Calculated properties

We ran LAK on Mg<sub>3</sub>CdO<sub>4</sub> (Pm-3m, No. 221) and found that its electron effective mass is 0.29 m_e.
When AuZn<sub>2</sub> (I4/mmm, No. 139) (+2.25% uniaxial strain along [110]) is calculated with DFT (PBEsol), the volume is 15 Å³/atom.
We ran DFT (PBE) on In<sub>2</sub>GaAl<sub>3</sub>N<sub>6</sub> (P31m, No. 157) (+2.4% uniaxial strain along [0001]) and found that its electron effective mass is 0.16 m_e.
We ran DFT (PBE) on LaBrCl<sub>2</sub> (Pm, No. 6) (-1.5% uniaxial strain along [100]) and found that its volume is 29 Å³/atom.
We ran DFT (PBE) on MgZn2O3 (Cm) (+1% biaxial strain in the (010) plane) and found that its hole mass (harmonic mean over directions) is 0.668 m_e, its energy relative to the unstrained cell is 1.237 meV/atom and its mean in-plane stress, positive in tension is 1.792 GPa.
When breithauptite (NiSb) (P6<sub>3</sub>/mmc, No. 194) is calculated with AM05, the density of states within about 0.2 eV of the Fermi level is 0.549 states/eV per atom and the mean Fermi velocity is 5.940 10⁵ m/s.
When CdSnO<sub>3</sub> (C2/m, No. 12) is calculated with DFT (PBE), the formation energy is -1.2 eV/atom.
When GaAl<sub>3</sub>P<sub>3</sub>As (R3m, No. 160) (+3% uniaxial strain along [0001]) is calculated with DFT (PBEsol), the mean transverse strain is -0.587 %.
We ran HSE06 hybrid DFT on wurtzite AlAs (P63mc) and found that its calculated smallest direct gap is 2.565 eV. In experiments on AlAs (zincblende, F-43m), the smallest direct gap is 2.95 eV (300 K).
We ran DFT (PBEsol) on Si<sub>3</sub>Ge<sub>5</sub> (Pmm2, No. 25) (+0.75% biaxial strain in the (100) plane) and found that its volume is 22 Å³/atom.
When β-InSe (P6<sub>3</sub>/mmc, No. 194) (+0.8% biaxial strain in the (0001) plane) is calculated with PBE+D3(BJ), the energy relative to the unstrained cell is 0.849 meV/atom and the mean in-plane stress, positive in tension is 0.577 GPa.
When GaN (P6<sub>3</sub>/mmc, No. 194) is calculated with rev-vdW-DF2, the elastic constant C11 is 335.6 GPa, the elastic constant C12 is 213.6 GPa, the elastic constant C13 is 0.53 GPa, the elastic constant C33 is 18.47 GPa and the elastic constant C44 is -2.41 GPa.